DFT results

With r²SCAN+rVV10, we obtain for one He atom in amorphous SiO2 with one OH group to six Si (modelled as Si36O75H6) (at one cell's lowest site, centred 3.2 Å from the nearest atom of the undisturbed glass, closest contacts He to O 3.20 Å and He to O 3.21 Å) (remark: not checked against measurements; the glass is a bond-switching model) a solution energy (from the free gas, negative if bound) of -0.05 eV and a zero-point correction to the solution energy of 0.01 eV.
With one-shot HSE06 on r²SCAN+rVV10 orbitals and geometries, we obtain for a free-standing (0001) film of 8 cation layers cut from layered hexagonal (P63/mmc) GaN (indexed on a 3.3 × 3.3 × 4.7 Å cell, bare) (remark: this method missed its lab check; the k-mesh can miss a band edge) an ionisation energy (from the bulk band edge, mean of both faces) of 5.46 eV.
Calculations on the gas-phase dissociation Fe(CO)3(NMe3) → Fe(CO)2(NMe3) + CO with ωB97M-V//ωB97X-D3(BJ) (remark: not checked against measurements; spin-contaminated) yield a bond dissociation energy at 0 K of 1.39 eV.
Calculations on beta-IrSn$_4$ (r2SCAN structure) with LAK + Boltzmann transport with a constant relaxation time (remark: the same calculation in r2SCAN missed its lab check on Hall coefficients for a constant mean free path) yield an ordinary weak-field Hall coefficient at 295 K (negative if electron-like) (field along a) of 7.15 ×10⁻¹⁰ m³/C, an ordinary weak-field Hall coefficient at 295 K (negative if electron-like) (field along c) of 7.15 ×10⁻¹⁰ m³/C and an ordinary weak-field Hall coefficient at 295 K (negative if electron-like) (averaged over directions) of 7.15 ×10⁻¹⁰ m³/C.
With DFT (r2SCAN), we obtain for oxygen-site tellurium in low quartz (O$_2$Si) (net spin 2 μB at charge +2 and 1 μB at charge +1, in a metastable form at charge +1) (remark: one vibration describes it poorly; such values missed their lab check) an effective phonon energy (charge +2, along the +2/+1 configuration coordinate) of 50 meV, a Huang Rhys factor (charge +1, from the geometry of charge +2) of 38 and an effective phonon energy (charge +1, along the +2/+1 configuration coordinate) of 35 meV.
With DFT (r2SCAN), we obtain for an In atom (bonded to 6 O; 2.73 Å from the defect) at interstitial H (charge +1; as a hydroxyl; nearest metals Zn at 2.4 Å, Zn at 2.5 Å, In at 2.6 Å, In at 2.7 Å and In at 2.9 Å) in amorphous In-Zn-O with In:Zn = 2:1 (remark: such values missed their lab check, which had only other elements; a learned potential made the glass) a quadrupole coupling C_Q of ¹¹⁵In of -137 MHz and a field-gradient asymmetry η of 0.36.
With harmonic transition-state theory on rev-vdW-DF2, we obtain for the SiH$_3$CH$_2$CHCH$_2$* → CH$_2$CHCH$_2$* + SiH$_3$* reaction on silicon-terminated MnP-type RhSi(011) (axes b < a < c) (remark: this method missed its lab check on barriers; it probably has a faster way to split) a log10 of the forward rate constant in s⁻¹ (200 °C) of -3.2, a log10 of the forward rate constant in s⁻¹ (300 °C) of -0.2, a log10 of the forward rate constant in s⁻¹ (400 °C) of 1.9, a log10 of the backward rate constant in s⁻¹ (300 °C, per site at unit coverages) of -9.1 and a log10 of the reaction probability per collision from the gas (300 °C) of -10.0.
Calculations on Rh(CF3C(O)CC(CF3)O) adsorbed on Rh(111) with rev-vdW-DF2 yield a longest C-F bond length within the adsorbate of 1.37 Å.
Calculations on a C atom (in C4H10Al; bonded to 3 H and C; 3.3 Å above the adsorbate-free surface's top heavy atom) of reacted AlEt3 (split into C4H10Al (on Mo) and C2H5 (on Mo)) on adsorbate-free Mo (110) facet (coverage 0.89 per nm²) with PBEsol ΔSCF on r²SCAN+rVV10 geometries (remark: not checked against measurements; other products may be lower) yield a core-level C 1s binding-energy shift (relative to C bonded to 3 H and C in gaseous AlEt3, after adding the adsorbate-free surface's work function) of -1.08 eV.
With r²SCAN+rVV10, we obtain for selenium-site bromine in 2H-Se$_2$W a Bader charge of the Br atom (defect charge +1) of -0.42 e.
With HSE06 (relaxed in HSE06), we obtain for H interstitial in amorphous In$_2$O$_3$ (180-atom sample no. 6) (remark: a learned potential made the glass; not checked against measurements; the RPA puts such levels lower in energy) a transition level below conduction band (+1/-1, between each charge's most stable site, counting only the hydride at -1) of -1.26 eV and a transition level below conduction band (+1/-1, between each charge's most stable site) of -1.08 eV.
With r²SCAN+rVV10, we obtain for a cluster of 4 Ru atoms on pristine, unpassivated wurtzite ZnO(10-10) (lowest heaped or upright form) a shortest Ru-Ru distance within the cluster of 2.26 Å, a shortest distance to a surface O atom of 2.12 Å, a net Bader charge on the cluster of 0.53 e, a net Hirshfeld spin moment on the cluster of 6.0 μB and an adhesion energy against the free cluster frozen in this shape (positive if bound) of 5.96 eV.